First-principles data

r2SCAN+rVV10 gives the reaction [C5H7O2]* + MoOF4 → F* + [C5H7O2]MoOF3* at a full inhibitor layer of acetylacetone (enol) (bound by Hacac + OH* → C5H7O2* + H2O; 3.6 per nm²) on a-Al2O3 (7.2 OH/nm²) (slab cell with a surface area of 1.11 nm²) (remark: one patch of a glass that a learned potential made; the slab has a lower form) a Bader charge of the reacting Al atom at the transition state of 2.60 e.